Simulation summary

Within r2SCAN, CaFe₄N₄ (space group I4/m) is found to have a magnetic moment of 0.00 Bohr magnetons per atom.